Calculated properties

Calculations on HgZnS2 in P63mc with DFT-PBEsol yield a length of lattice vector a of 3.945 angstrom and a unit-cell edge length c of 13.14 angstrom.